| Formula | Symmetry | Method | Formation enthalpy [eV per atom] |
|---|---|---|---|
| Ir2PdPt | P4/mmm | DFT-r2SCAN | 0.2 |
| TiCrNi6 | Pmm2 | DFT-r2SCAN | -0.2 |
| BaInSn4 | Immm | MACE-MPA-0 (machine-learned potential) | -0.3 |
| MnPd2Sn | Fm-3m | DFT-PBEsol | -0.4 |
| Ge6SSe4Te | P3m1 | DFT-r2SCAN | -0.1 |
| I4K2Pb | Imma | DFT-PBEsol | -1.2 |
| C3NP2RhSr3 | Pm | DFT-PBEsol | -0.3 |
| Al5CoMoRu5 | I-4m2 | DFT-r2SCAN | -0.6 |